DFT results

Q: What does DFT-r2SCAN give for Si incorporated on the P sublattice (Si$_\text{P}$) (site 1 of 2) in a sheet of AgP$_2$BiS$_6$ (1-in-6 replacement) (remark: doubtful: the moment doesn't fit the electron count, so bands are partly filled on this k-mesh)?
A: The total spin moment m$_s$ of the cell is 0.500 Bohr magnetons and the maximum local spin moment is 0.041 Bohr magnetons.

Q: What does DFT-PBEsol give for a neutral Ca vacancy in CaF2 (Fm-3m) (24-atom cell)?
A: The total spin moment m$_s$ of the cell is 2 Bohr magnetons and the maximum local spin moment is 0.164 Bohr magnetons.